Calculated properties

1. monoclinic Sr$_{2}$B$_{2}$O$_{5}$ (strontium pyroborate) (space group No. 14): r²SCAN K$_{0}$ 78 GPa
2. orthorhombic Ba$_{3}$InGaSn$_{2}$ intermetallic (space group No. 44): r²SCAN K$_{0}$ 32 GPa
3. orthorhombic RhZn$_{5}$ intermetallic (space group No. 71): r²SCAN K$_{0}$ 135 GPa
4. hexagonal zirconium gallium germanide Zr$_{5}$GaGe$_{3}$ (space group No. 193): r²SCAN K$_{0}$ 128 GPa
5. VNiRuIr (space group Pmmm): r²SCAN K$_{0}$ 297 GPa
6. orthorhombic NaB$_{3}$H$_{8}$ (sodium octahydrotriborate) (space group No. 31): r²SCAN+rVV10 K$_{0}$ 19 GPa
7. monoclinic Sn$_{3}$AsTeS (space group No. 11): r²SCAN+rVV10 K$_{0}$ 31 GPa
8. Pr2Ni2In (space group P4/mbm): r²SCAN K$_{0}$ 74 GPa
9. rhombohedral yttrium scandium nitride YScN$_{2}$ (space group No. 166): r²SCAN K$_{0}$ 187 GPa
10. orthorhombic cesium indium oxide CsIn$_{3}$O$_{5}$ (space group No. 62): r²SCAN K$_{0}$ 88 GPa
11. triclinic C$_{14}$H$_{8}$N$_{2}$O$_{6}$U (space group No. 2): r²SCAN+rVV10 K$_{0}$ 26 GPa
12. cubic platinum antimonide Pt$_{7}$Sb (space group No. 225): r²SCAN K$_{0}$ 239 GPa